Calculated properties

FeAu (space group R-3m) by RPA@PBEsol (remark: doubtful: it includes the strain energy of another functional's geometry) → energy relative to the P4/mmm structure 78.13 meV/atom
LaYAl2 (space group Amm2) by DFT (LDA) (remark: doubtful: it includes the strain energy of another functional's geometry) → energy relative to the P4/mmm structure 48.09 meV/atom